| Crystal | System | Theory | Mean coordination bond length ⟨Hf–O(carboxyl)⟩ [Å] | ⟨r(Hf–OOH)⟩ [Å] | Average hafnium–water bond length [Å] | no. of H-bonds donated to outer H₂O | Number of H-bonds accepted by the solute from the outer waters |
|---|---|---|---|---|---|---|---|
| [Hf(C2H3O2)(OH)2(H2O)4]⁺(aq) | dodecahedral, singlet, ligand bound by 2 carboxyl O; ligand, in any protonation state: acetate | B3LYP-D4/C-PCM with 12 explicit outer waters | 2.353 | 2.060 | 2.290 | 8 | 6 |